Computed values

crystal	space group	theory	remark	K/μ	longitudinal sound velocity vL [km/s]	transverse acoustic velocity [km/s]	average acoustic velocity [km/s]	Debye temp. [K]	κL,min [W/(m K)]
Ti6MnSe2	P-62m	r²SCAN	metallic, and in good metals electrons carry most of the heat	1.87	6.13	3.43	3.81	453	1.2
CaIrInSn	Cmc21	r²SCAN	metallic, and in good metals electrons carry most of the heat	2.05	3.94	2.14	2.39	253	0.58
C10H12CdO8	C2/c	r²SCAN+rVV10	-	2.47	3.88	1.99	2.23	319	1.0
GaCaSr2O	P4/mmm	r²SCAN+rVV10	metallic, and in good metals electrons carry most of the heat	1.42	4.81	2.90	3.21	327	0.69
Sb4Se3	R-3m	r²SCAN+rVV10	metallic, and in good metals electrons carry most of the heat	1.69	3.27	1.88	2.09	204	0.42
Al3Ag4Mg	C2/m	r²SCAN	metallic, and in good metals electrons carry most of the heat	2.09	4.67	2.52	2.82	327	0.82
Co3O5F	Pmn2_1	r²SCAN+U	-	1.79	7.63	4.32	4.80	694	2.1
Cs2CdFeC6N6	Fm-3m	r²SCAN	-	4.80	4.66	1.88	2.13	237	0.65
Sn2Sc2Sr2O	I4/mmm	r²SCAN	metallic, and in good metals electrons carry most of the heat	1.40	4.74	2.87	3.17	321	0.68
Sn2NiCo	P2/m	r²SCAN	metallic, and in good metals electrons carry most of the heat	1.90	4.78	2.66	2.96	343	0.85
SrFe3O13P3	P2_1/m	r²SCAN+U	-	2.09	6.43	3.47	3.88	499	1.4
Ta2NiPt9	P4/mmm	r²SCAN	metallic, and in good metals electrons carry most of the heat	2.49	4.48	2.29	2.56	308	0.82
Sr6RhIr	Amm2	r²SCAN+rVV10	metallic, and in good metals electrons carry most of the heat	1.78	2.88	1.63	1.82	163	0.31
Rb2SbBr6	Fm-3m	r²SCAN+rVV10	metallic, and in good metals electrons carry most of the heat	2.08	2.63	1.43	1.59	147	0.30
ScGaGe2	P4/mmm	r²SCAN	metallic, and in good metals electrons carry most of the heat	2.78	4.55	2.24	2.52	288	0.74
AlGaAg2Sc4	R-3m	r²SCAN	metallic, and in good metals electrons carry most of the heat	2.08	5.24	2.84	3.17	349	0.83
Mg7FeSi4O16	P-1	r²SCAN+U	-	1.66	8.40	4.85	5.39	734	2.1
Cs2SiSe3	C2/m	r²SCAN+rVV10	-	2.29	2.53	1.33	1.48	133	0.26
Al6Ni5Fe	Cmmm	r²SCAN	metallic, and in good metals electrons carry most of the heat	1.85	7.00	3.93	4.37	572	1.6
Y3NiGa2Al3	P-62m	r²SCAN	metallic, and in good metals electrons carry most of the heat	1.29	6.00	3.70	4.08	452	1.0
Al3Y10Sb3	P-62m	r²SCAN	metallic, and in good metals electrons carry most of the heat	1.40	4.98	3.01	3.33	328	0.67
ZnAg3Sr4	Pmm2	r²SCAN	metallic, and in good metals electrons carry most of the heat	2.18	3.10	1.65	1.85	174	0.36
CrAuGeSe3	Cmcm	r²SCAN	-	1.82	3.71	2.09	2.33	249	0.57
BaSr2CaSe4	P2/m	r²SCAN+rVV10	-	1.58	4.35	2.55	2.82	268	0.54